First-principles data

| Formula | Space group | System | Functional | Remark | Result |
|---|---|---|---|---|---|
| Pd(001)/KBr(110) (rock salt type) | - | - | r²SCAN+rVV10 with HSE06 band edges | - | electron barrier 2.35 eV |
| GaN with an a-Al$_2$Si$_2$O$_7$ overlayer | - | - | r²SCAN with hybrid band edges | a learned potential made the glass | hole barrier 1.68 eV |
| V$_5$Ti$_3$C$_3$ | P4/mmm | - | r²SCAN | - | density 5.47 g/cm³; energy above competing phases 21 meV/atom; cohesive energy 6.03 eV/atom; states at Fermi level 0.48 per eV per atom |
| BiSc$_3$ | Pm$\bar{3}$m | partner: MgO(001) | r²SCAN | - | work of adhesion to MgO(001) by r2SCAN 0.84 J/m² |